Within DFT-r2SCAN, orthorhombic Ru5V2Si [Pbam] is found to have a colour parameter L* of 84, a CIELAB a* of 0.00, a CIELAB b* of -1 and a C* (CIELAB color) of 1.
Rh4Zn3Ga [I4/mmm] was studied in DFT-r2SCAN, where its Ga 4p PDOS per atom integrated over occupied states equals 2.4 and its mean energy of the filled gallium 4p states measured from the Fermi level equals -3.87 eV.